Calculated properties

Formula, Method, Lowest d-d exciton energy (BSE) [eV]
double perovskite strontium copper tellurate, the spin-polarised Bethe-Salpeter equation (on G0W0's levels from HSE06), 1.10